The band of the O-H stretch of weakly hydrogen-bonded OH bonded to Si (2 modes per cell) at the reacting site before the step O-HfCl3* + MeNH2 → O-HfCl2(NHMe)* + HCl (earlier: HfCl4 binds at O-H and loses Cl as HCl) on α-cristobalite SiO2(101) with 4.9 single silanols per nm² (1.6 nm² cell) was studied in r2SCAN+rVV10 (remark: such values missed their lab check in r2SCAN+rVV10), where its minimum harmonic wavenumber among the band's modes equals 3776 1/cm and its highest harmonic frequency in the band equals 3783 1/cm.